Computed values

A Ga atom (bonded to 5 O; 3.54 Å from the defect) at interstitial H (charge +1; as a hydroxyl; nearest metals Ga at 2.3 Å, Ga at 2.5 Å, In at 3.2 Å, Ga at 3.4 Å and In at 3.5 Å) in non-crystalline InGaZnO4 formed by cooling at 270 kelvin per picosecond was studied in r2SCAN (remark: not checked against measurements; a learned potential made the glass; includes a lasting rearrangement of the glass; without the cell's charged background, about 0.2 eV higher per unit of positive charge; with the core hole its sign may differ), where its Ga 1s binding energy shift in the initial-state approximation, relative to the Ga mean in the pristine film equals -0.08 eV and its initial-state contribution to the Ga 1s binding energy shift, referenced to the same atom with no defect present equals -0.04 eV.